crystal	symmetry	system	functional	result
α-Al2O3	R-3c	Sc on Al's site, charge +1, spin 1/2, about C1 symmetry, nucleus: Al with 6 O at 1.82 to 2.01 Å, 2.01 Å from the atom with the most spin	DD-PBE0 on HSE06 geometries	quadrupole coupling eQVzz/h of ²⁷Al 3.89 MHz; net spin on the atom (in its Voronoi cell) -0.005 electrons
2H-aluminium nitride	-	gold on the aluminum site, charge +1, spin 3/2, about C3v symmetry, nucleus: Al with 4 N at 1.87 to 1.91 Å, 3.15 Å from the atom with the most spin, mean of 3 alike	hybrid DFT (HSE06)	quadrupole coupling eQVzz/h of ²⁷Al 5.27 MHz; field-gradient asymmetry η 0.40; net spin on the atom (in its Voronoi cell) 0.004 electrons; net s spin on the atom (in its PAW sphere) -0.001 electrons; net p spin on the atom (in its PAW sphere) -0.001 electrons; net d spin on the atom (in its PAW sphere) 0.003 electrons